## Al5P3As2 in R3m
PET-MAD-S 1.6 (machine-learned potential) results
E_f: -0.68 eV atom⁻¹